Calculated properties

| Formula | Space group | Method | Elastic constant C44 [GPa] | Poisson's ratio (Hill average) | Longitudinal speed of sound in a polycrystal [km/s] | Transverse speed of sound in a polycrystal [km/s] | Elastic Debye temperature [K] |
|---|---|---|---|---|---|---|---|
| BaSc₂Ag₃ | P4/mmm, tetragonal | PET-OMat-S (machine-learned potential) | 20.88 | 0.331 | 3.538 | 1.778 | 205.3 |